rev-vdW-DF2 run on transition state for H diffusion into Rh(110), 1.6 H atoms/nm², between its most stable site on the surface and that up to 2.15 Å deep finished: height of H above the clean surface's top atoms = -0.59 Å, distance from H to the nearest Rh = 1.70 Å, Bader charge of H = -0.10 e
rev-vdW-DF2 run on surface-bound H atom on a slab of NiSi(010) with Ni and Si in the top layer, axes b < a < c, 1.7 H atoms/nm², most stable site finished: height of H above the clean surface's top atoms = 1.44 Å, distance from H to the nearest Si = 1.51 Å, Bader charge of H = -0.59 e